crystal; symmetry; system; method; remark; result
orthorhombic VIr; -; -1.5% uniaxial deformation along [100]; PBEsol+DMFT; -; "largest lasting moment of a d shell in the paramagnet 0.298 μB; largest instantaneous moment of a d shell 1.838 μB; mass enhancement of the quasiparticles 1.345"
Li2SnO3; Cmmm, #65; +1.2% uniaxial deformation along [100]; HSE06 hybrid DFT; -; "longest distance from O to its first shell of neighbours 2.137 Å; mean transverse strain -0.355 %"
Gd2Co2SiGe5; Amm2, #38; -; MACE-MPA-0 (machine-learned potential); -; "transverse speed of sound in a polycrystal 2.656 km/s; elastic Debye temperature 339.3 K"
CdI2-type HfSe2; -; under biaxial strain of +0.75% in the (0001) plane; r2SCAN+rVV10; -; "energy relative to the unstrained cell 1.221 meV/atom; mean in-plane stress, positive in tension 1.087 GPa"
In4GaP3Sb2; Imm2; -; DFT (PBEsol); without LO-TO splitting; top optical phonon 306 cm⁻¹
ZrNb2Pt; P4_2/mmc, #131; -; PBEsol+DMFT; -; "largest lasting moment of a d shell in the paramagnet 0.134 μB; largest instantaneous moment of a d shell 1.746 μB; mass enhancement of the quasiparticles 1.089"
Ta8CoSi3; P422, #89; -; r2SCAN meta-GGA; -; density of states within about 0.4 eV of the Fermi level 0.612 states/eV per atom
CdYAl4; Immm, #71; -; WC; doubtful: it includes the strain energy of another functional's geometry; energy of formation -0.23 eV per atom
Sc2SeTe; C2/m; -; r2SCAN+D3(BJ); -; density of states within about 0.4 eV of the Fermi level 0.559 states/eV per atom
BaSrCa2Ge2; Pmn2_1, #31; -; TPSS; -; hole mass (harmonic mean over directions) 0.427 m_e
TaCoNiCu; Pmmm, #47; -; HSE12; doubtful: a missing or small moment may come from starting with too little spin, or none; "density of states within about 0.2 eV of the Fermi level 0.501 states/eV per atom; mean Fermi velocity 4.002 10⁵ m/s"
InAl4SbAs4; Imm2, #44; P = 6 GPa; DFT (PBEsol); -; computed band gap 0.21 eV